Calculated properties

* Ir3Te5Se (space group R3): r2SCAN formation energy -0.30 eV atom⁻¹
* LuCuSeS (space group P21/m), no spin: r2SCAN+D4 formation energy -1.45 eV atom⁻¹